Relaxed structures from a DFT study of the gas-phase ligand exchange Ti(CH3)2CpCl + Al(CH3)3 → Ti(CH3)3Cp + Al(CH3)2Cl

They can include metastable forms and fragments. Learned potentials proposed many of the starting structures.

A free molecule (8 C, 14 H and 1 Ti atoms, singlet), relaxed in ωB97X-D3(BJ):
23
pbc="F F F"
Ti -0.262 -0.192 0.109
C 0.251 -2.138 0.626
H 1.017 -2.204 1.416
H -0.687 -2.582 1.009
H 0.586 -2.732 -0.24
C -1.771 -0.477 -1.289
H -2.547 -1.053 -0.75
H -1.439 -1.074 -2.156
H -2.223 0.458 -1.658
C -1.26 0.521 1.786
H -1.732 1.505 1.629
H -0.619 0.576 2.682
H -2.058 -0.222 1.974
C 1.893 -0.017 -0.852
H 2.422 -0.924 -1.142
C 1.003 0.728 -1.666
H 0.727 0.499 -2.694
C 0.505 1.805 -0.892
H -0.235 2.536 -1.219
C 1.088 1.733 0.396
H 0.894 2.408 1.228
C 1.942 0.602 0.421
H 2.506 0.245 1.282

The reactants' complex (1 Al, 10 C, 1 Cl, 20 H and 1 Ti atoms, singlet), relaxed in ωB97X-D3(BJ):
33
pbc="F F F"
Ti 0.457 0.989 0.833
C 0.718 -0.785 1.833
H 0.972 -1.627 1.172
H -0.29 -0.96 2.254
H 1.449 -0.727 2.654
C -0.183 2.159 2.403
H 0.538 2.26 3.229
H -1.071 1.605 2.761
H -0.503 3.16 2.071
C 1.52 2.533 -0.535
H 0.904 3.285 -1.03
C 2.106 2.65 0.751
H 2.054 3.518 1.405
C 2.757 1.425 1.041
H 3.269 1.178 1.971
C 2.584 0.558 -0.065
H 2.945 -0.467 -0.141
C 1.818 1.243 -1.04
H 1.468 0.827 -1.983
Cl -1.465 0.829 -0.41
Al -1.658 -1.518 -1.336
C 0.192 -1.819 -1.957
H 0.269 -2.849 -2.351
H 0.478 -1.149 -2.787
H 0.961 -1.735 -1.171
C -3.001 -1.079 -2.701
H -3.937 -0.697 -2.259
H -3.269 -1.975 -3.29
H -2.64 -0.322 -3.418
C -2.255 -2.469 0.28
H -1.442 -2.715 0.983
H -3.017 -1.897 0.836
H -2.729 -3.427 -0.004
